Simulation summary

Crystal, Symmetry, System, Functional, CRTA Seebeck coefficient α at an n-type doping level of 10²¹ cm⁻³ and 600 K [uV/K], "m*_cond (n-type, n = 10²¹ cm⁻³, T = 600 K) [m0]", "n-type Fermi surface complexity factor N_v*K* (10²¹ cm⁻³, 600 K)", "(S²σ)_max for electron doping (CRTA, τ = 10 fs, T = 600 K) [μW/(cm K²)]", Peak thermoelectric power factor (PF) for electrons along the most favorable axis at 600 K with a constant relaxation time of 10 fs [μW/(cm K²)], "Thermoelectric power factor (PF) anisotropy ratio, best/worst axis, with electron doping optimized for the best axis (T = 600 K)"
Sr3PbTe4, R-3m, "temperature: 600, bands: hse06, doping: 21", "Boltzmann transport at a constant relaxation time (r2SCAN's bands fitted to HSE06's, without spin-orbit coupling)", -58, 0.68, 1.7, 19.3, 25.8, 4.1